Simulation summary

crystal  space group  functional  inverse screening length [Å⁻¹]
Sr2Zn2As3  C2/m  a fit to the RPA's screening (on r2SCAN's bands)  1.21
BeGeN2  Pca21  a fit to the RPA's screening (on r2SCAN's bands)  1.46
Zn2SnO4  P4122  a fit to the RPA's screening (on r2SCAN's bands)  1.42
MoSb2O6  P-1  a fit to the RPA's screening (on r2SCAN's bands)  1.31
La2HgO4  C2/m  a fit to the RPA's screening (on r2SCAN's bands)  1.35
MgBeSe2  I-42d  a fit to the RPA's screening (on r2SCAN's bands)  1.20
Ca3Al3N5  P-1  a fit to the RPA's screening (on r2SCAN's bands)  1.35
ZnInAsTe  R3m  a fit to the RPA's screening (on r2SCAN's bands)  1.16
AgCd2GaS4  I-42m  a fit to the RPA's screening (on r2SCAN's bands)  1.24
Rb2InGe4As7  Cm  a fit to the RPA's screening (on r2SCAN's bands)  1.16
SbSiTe3  R-3  a fit to the RPA's screening (on r2SCAN's bands)  1.15
Sb8Se3S9  P-1  a fit to the RPA's screening (on r2SCAN's bands)  1.22